Calculated properties

When PbVO3 [P4mm] is calculated with r²SCAN+rVV10, the ρ is 7.71 g cm⁻³, the energy above the convex hull of competing phases is 18 meV/atom and the cohesion energy is 5.49 eV/atom.

We ran DFT (r2SCAN) on cubic Th3HgN [Pm-3m, cubic] and found that its volume is 24.8 Å^3/atom.

When cubic Rb3SbS4 [I-43m, cubic] is calculated with DFT (r2SCAN), the ρ is 3.21 g cm⁻³, the energy above the convex hull of competing phases is 24 meV/atom and the cohesion energy is 3.13 eV/atom.

We ran DFT (r2SCAN) on tetragonal BaHg2Pb2 [I4/mmm, tetragonal] and found that its magnetic moment per atom is 0.00 Bohr magnetons per atom.

We ran r²SCAN+U on orthorhombic FeBrF2 [C2221, orthorhombic] and found that its ρ is 4.51 g cm⁻³ and its energy above the convex hull of competing phases is 96 meV/atom.

We ran DFT (r2SCAN) on K2HgSe4 [I-42d] and found that its magnetic moment per atom is 0.00 Bohr magnetons per atom.

We ran r²SCAN+U on orthorhombic KTl2CrO4 [Imm2, orthorhombic] and found that its volume is 19.9 Å^3/atom.

We ran r²SCAN fit to orders on tetragonal Sr2Mn5As4F2 [P-4m2, tetragonal] (transition: Curie) and found that its Weiss temperature θ from a fit to spin-configuration energies is -2266 K.

We ran r²SCAN+rVV10 on TlCl [Pm-3m] and found that its Tl s character of the valence band edge is 35 %.

When tetragonal MgSiPoTe4 [I-4, tetragonal] is calculated with hybrid DFT (HSE06), the theoretical minimum direct band gap is 1.87 eV.

When orthorhombic AlPO4 [Imm2, orthorhombic] is calculated with DFT (PBE), the theoretical band gap is 5.38 eV. Measurements on AlPO4 (phase not stated) find an optical gap of 8.1 eV.

We ran r²SCAN+rVV10 on triclinic Hg2TaBr6 [P-1, triclinic] and found that its frequency of the lowest Γ-point optical mode is 21 cm-1 and its frequency of the highest optical mode at the Γ point (LO–TO splitting included) is 247 cm-1.

When monoclinic PdPtBr4 [P2/c, monoclinic] is calculated with HSE06+D3, the formation energy from the elements is -0.33 eV/atom.

We ran hybrid DFT (HSE06) on PbBiOSF [Pnma] and found that its theoretical band gap is 1.94 eV.

When monoclinic LiCa4MnRu2O12 [P21/c, monoclinic] is calculated with r²SCAN+U (remark: the magnetic order is undecided), the magnetic moment per atom is 0.10 Bohr magnetons per atom.

We ran DFT (PBE) on EuPdSb [Pnma] and found that its largest atomic magnetic moment is 6.71 Bohr magnetons, its μ_0M_s is 0.00 T, its abs(P(E_F)) is 0.0 % and its energy gain of the FM state over the most stable alternative spin configuration is -10 meV per magnetic atom.